Computed values

PBE0 gives AlH6O6Sc (R-3, no. 148) a calculated VBM–CBM gap of 7.95 eV.
HSE predicts that GeO4Pb (I41/a, no. 88) has a calculated VBM–CBM gap of 1.16 eV.
HSE gives BeCu3I5 (C222, no. 21) a calculated VBM–CBM gap of 3.43 eV.
r²SCAN+U gives FeO3Tc (Pnma, no. 62) a calculated VBM–CBM gap of 0.94 eV.
HSE predicts that Lu2O5Se (Cmc21, no. 36) has a calculated VBM–CBM gap of 5.49 eV.
an optimally tuned hybrid gives CaO2 (Pa-3) a calculated VBM–CBM gap of 7.91 eV.
r²SCAN predicts that Sc6ZnGa (Amm2) has a calculated VBM–CBM gap of 0.00 eV.
HSE gives Li2CuSb (P63/mmc) a calculated VBM–CBM gap of 0.00 eV.
r²SCAN+rVV10 gives FHOSr (Cm, no. 8) a calculated VBM–CBM gap of 5.83 eV.
rev-vdW-DF2 gives Zr2BrCl (P3m1) a calculated VBM–CBM gap of 0.00 eV.
HSE gives AgClN (Fddd, no. 70) a calculated VBM–CBM gap of 3.57 eV.
r²SCAN predicts that BaN9PSi5 (Cm, no. 8) has a calculated VBM–CBM gap of 4.43 eV.
DD-r²SCANH with spin-orbit coupling gives F6PbPt (R-3, no. 148) a calculated VBM–CBM gap of 5.34 eV.
r²SCAN predicts that C2NiYb (Amm2, no. 38) has a calculated VBM–CBM gap of 0.00 eV.
HSE predicts that Mg2TcO4 (Imma) has a calculated VBM–CBM gap of 3.01 eV.
HSE predicts that AgITe2 (P21, no. 4) has a calculated VBM–CBM gap of 1.72 eV.
In the lab, CdGeP2 (I-42d) shows a band gap of 1.8 eV (chalcopyrite, 298 K). GW (G₀W₀@HSE06) predicts that chalcopyrite CdGeP2 (start: HSE06) has a calculated VBM–CBM gap of 1.84 eV.
r²SCAN predicts that Co4Fe3Ge (Im-3m, no. 229) has a calculated VBM–CBM gap of 0.00 eV.
HSE gives BaCu2O4 (Fmmm, no. 69) a calculated VBM–CBM gap of 2.67 eV.
HSE gives Sr2NbO3N (Cmc21) a calculated VBM–CBM gap of 2.46 eV.
r²SCAN predicts that Co3Si2Y (P6/mmm, no. 191) has a calculated VBM–CBM gap of 0.00 eV.
HSEsol gives As2BeCs2 (C2/c, no. 15) a calculated VBM–CBM gap of 1.85 eV.
HSE predicts that K4O4Pb (I-42m, no. 121) has a calculated VBM–CBM gap of 3.17 eV.
HSE predicts that Be2MgN2 (P-3m1, no. 164) has a calculated VBM–CBM gap of 5.41 eV.